Calculated properties

MgO(100), initially bare, with O swapped for 2 Cl at 2.8 nm⁻², recoil ejection of Mg from the surface, surface-normal outward recoil, E_r = 11.14 eV, Mg with 1 Mg-O / 3 Mg-Cl bonds to the surface, 0.40 Å below the topmost atom, lateral cell 1.41 nm², 0 K, one trajectory by r2SCAN molecular dynamics => upward displacement of the Mg atom at 5.77 fs 0.54 Å, upward displacement of the Mg atom at 11.7 fs 1.08 Å, upward displacement of the Mg atom at 16.88 fs 1.52 Å, upward displacement of the Mg atom at 23.71 fs 2.06 Å, upward displacement of the Mg atom at 31.72 fs 2.59 Å, upward displacement of the Mg atom at 39.74 fs 3.03 Å